Simulation summary

Q: What does r2SCAN meta-GGA give for Ag$_8$Ru$_8$O$_{27}$ (space group P$\bar{4}$m2)?
A: The formation energy is -0.73 eV atom⁻¹.

Q: What does r2SCAN meta-GGA give for Na$_6$CrO$_4$(O$_2$)$_2$ (space group Pmn2$_1$)?
A: The formation energy is -1.57 eV atom⁻¹.

Q: What does r2SCAN meta-GGA give for the (110) surface of Si$_{15}$O$_8$N$_{14}$ (space group Pc)?
A: The surface formation energy is 2.11 J m-2.

Task: estimate the r2SCAN meta-GGA result for Cu$_{31}$S$_{16}$ (space group P1).
Answer: mean atomic volume 14.8 A^3/atom